Simulation summary

Task: estimate the GFN1-xTB (tight binding) result for Ti6O [P-31c] (+2.4% biaxial strain in the (10-10) plane).
Answer: strain energy 14.75 meV per atom and average in-plane stress (tensile positive) 5.665 GPa

Q: What does PET-OMAD-S (machine-learned potential) give for orthorhombic AlHf7C2N2 [Pmm2, #25] (+3% (001) biaxial strain, out-of-plane dimension fixed)?
A: The strain energy is 36.01 meV per atom and the average in-plane stress (tensile positive) is 11.94 GPa.

Task: estimate the SevenNet-l3i5 (machine-learned potential) result for chalcopyrite AgAlSe2 [I-42d] (-0.5% biaxial strain in the (001) plane).
Answer: strain energy 0.189 meV per atom and average in-plane stress (tensile positive) -0.240 GPa

Task: estimate the PET-OMat-S (machine-learned potential) result for orthorhombic Cu2ZnSnS4 (copper zinc tin sulfide) [Ama2, #40] (+2.4% [100] uniaxial strain).
Answer: strain energy 2.164 meV per atom and uniaxial normal stress (compression negative) 1.422 GPa

Task: estimate the PET-OMAD-S (machine-learned potential) result for ZrTaNb6 [Amm2] (+1.2% shear strain between [001] and [010]).
Answer: strain energy 0.115 meV per atom and shear stress σ_s 0.152 GPa

Q: What does PET-OMat-S (machine-learned potential) give for cubic Zr-Ir-Co compound ZrIrCo4 [F-43m, #216] (+1% [001] uniaxial strain)?
A: The strain energy is 0.797 meV per atom and the uniaxial normal stress (compression negative) is 1.933 GPa.

Q: What does EAM (force field) give for Ti4CuAl [P4/mmm] (+0.75% biaxial strain in the (110) plane)?
A: The strain energy is 0.631 meV per atom and the average in-plane stress (tensile positive) is 0.810 GPa.

Q: What does r2SCAN meta-GGA give for tetragonal ZnSnSb2 (zinc tin antimonide) [I-42d, #122] ((110) in-plane biaxial strain of -2%)?
A: The strain energy is 8.063 meV per atom and the average in-plane stress (tensile positive) is -2.082 GPa.

Q: What does DFT (PBEsol) give for cubic Ba2TiSnO6 (barium titanium tin oxide) [Fm-3m, #225] ((001) in-plane biaxial strain of -1.5%)?
A: The strain energy is 6.808 meV per atom and the average in-plane stress (tensile positive) is -5.361 GPa.

Task: estimate the GFN1-xTB (tight binding) result for HfTi3C2N2 [Pmmm] (+1% biaxial strain in the (001) plane, other dimensions held).
Answer: strain energy 3.712 meV per atom and average in-plane stress (tensile positive) 5.000 GPa

Task: estimate the SevenNet-l3i5 (machine-learned potential) result for chalcopyrite AlCuSe2 [I-42d, #122] (+1% [001] uniaxial strain).
Answer: strain energy 0.315 meV per atom and uniaxial normal stress (compression negative) 0.458 GPa

Task: estimate the HISS result for PtMn [P4/mmm] (+1.5% uniaxial strain along [100]).
Answer: strain energy 1.938 meV per atom and uniaxial normal stress (compression negative) 2.373 GPa